Computed values

Na4TeO5 (P-1) / r2SCAN meta-GGA / ρ 4.13 g/cc / decomposition energy (negative if stable) -83 meV/atom / E_coh per atom 3.79 eV atom⁻¹
Mo7C3 (P63) / r2SCAN meta-GGA / ρ 9.21 g/cc / decomposition energy (negative if stable) 31 meV/atom / E_coh per atom 6.31 eV atom⁻¹ / density of states at the Fermi level 0.56 per eV per atom
LiTa4N3 (R-3m) / r2SCAN meta-GGA / ρ 12.76 g/cc / decomposition energy (negative if stable) 106 meV/atom / E_coh per atom 6.97 eV atom⁻¹ / density of states at the Fermi level 0.22 per eV per atom
Zr6CuSn2 (P-62m) / r2SCAN+rVV10 / ρ 7.24 g/cc / decomposition energy (negative if stable) 13 meV/atom / E_coh per atom 5.64 eV atom⁻¹ / density of states at the Fermi level 0.85 per eV per atom
HfN (P-6m2) / r2SCAN meta-GGA / ρ 13.35 g/cc / decomposition energy (negative if stable) 392 meV/atom / E_coh per atom 7.10 eV atom⁻¹ / density of states at the Fermi level 0.06 per eV per atom [lab value: HfN (Fm-3m): density = 13840 kg/m³; HfN (NaCl type, Fm-3m): cohesive energy = 8.03 eV per atom]
Ti4GeC5 (P3m1) / r2SCAN meta-GGA / ρ 5.08 g/cc / E_coh per atom 6.55 eV atom⁻¹ / density of states at the Fermi level 0.307 per eV per atom
Ta7C3 (P-3m1) / r2SCAN meta-GGA / ρ 15.07 g/cc / decomposition energy (negative if stable) 84 meV/atom / E_coh per atom 8.40 eV atom⁻¹ / density of states at the Fermi level 0.32 per eV per atom
α-NaFeO2-type SrHfN2 (R-3m) / r2SCAN meta-GGA / ρ 8.57 g/cc / decomposition energy (negative if stable) 12 meV/atom / E_coh per atom 6.06 eV atom⁻¹